{"formula": "LaGaPBi", "sg": "C2221, No. 20", "xc": "HSE06", "calculated electronic band gap [eV]": 0.00}